Computed values

Calculations on triclinic Y₄N₂STeSe in No. 2 (P-1 order with 80% unlike pairs) with DFT (PBEsol) yield a conduction-band effective mass of 0.61 m₀.
With r2SCAN+D3(BJ), we obtain for C<sub>5</sub>H<sub>4</sub>P<sub>2</sub>O<sub>3</sub>Se<sub>2</sub> in P-1, No. 2 (remark: doubtful) a conduction-band effective mass of 3.00 m₀.
With rev-vdW-DF2, we obtain for ordered AlSeBr<sub>0.25</sub>Cl<sub>0.25</sub>I<sub>0.5</sub> in P1, No. 1 (at the lattice parameters of Al<sub>4</sub>Te<sub>4</sub>BrClI<sub>2</sub>) a conduction-band effective mass of 0.53 m₀.
Calculations on BaMgC2N4 in R-3m with DFT (LDA) yield a conduction-band effective mass of 0.71 m₀.
With DFT (PBEsol), we obtain for SrHgS2O8 in R-3 a conduction-band effective mass of 0.80 m₀.
With DFT (r2SCAN), we obtain for HfGeO<sub>4</sub> in Cmmm, No. 65 a conduction-band effective mass of 0.37 m₀.
Calculations on ordered Mg<sub>0.5</sub>Cd<sub>0.25</sub>Zn<sub>0.25</sub>S in P3m1, No. 156 (+2.4% equibiaxial strain in (0001), other strain components zero) with DFT (LDA) yield a conduction-band effective mass of 0.19 m₀.
Calculations on C14H16N2Se6 in P-1 (at 4 GPa) with HSE06+D3(BJ) yield a conduction-band effective mass of 1.34 m₀.
With r2SCAN+rVV10, we obtain for cubic double perovskite WZnBa<sub>2</sub>O<sub>6</sub> a conduction-band effective mass of 1.48 m₀.
With DFT (PBEsol), we obtain for Al<sub>4</sub>PbBaSe<sub>4</sub>Te<sub>4</sub> in C222, No. 21 a conduction-band effective mass of 1.14 m₀.
With DFT (PBEsol), we obtain for A-type Y<sub>2</sub>O<sub>3</sub> in P-3m1, No. 164 (-3% [11-20] uniaxial strain, lateral dimensions fixed) a conduction-band effective mass of 0.77 m₀.
With SCAN+rVV10, we obtain for Sr6TeS4Se in C2/m (remark: doubtful) a conduction-band effective mass of 0.41 m₀.
Calculations on Ba2Sr2Se3Te in Pmmm (+2% biaxial strain in the (001) plane, other dimensions held) with DFT (r2SCAN) (remark: doubtful) yield a conduction-band effective mass of 0.41 m₀.
Calculations on C<sub>2</sub>N<sub>4</sub>O<sub>4</sub>Se<sub>3</sub> in C2/c, No. 15 (at the lattice parameters of C<sub>2</sub>N<sub>4</sub>O<sub>4</sub>S<sub>3</sub>) with DFT (LDA) yield a conduction-band effective mass of 1.94 m₀.
Calculations on SrAsH in R3m with hybrid DFT (HSE06) yield a conduction-band effective mass of 0.37 m₀.
Calculations on TaLa<sub>2</sub>N<sub>3</sub>O in Immm, No. 71 with hybrid DFT (HSE06) (remark: doubtful) yield a conduction-band effective mass of 0.29 m₀.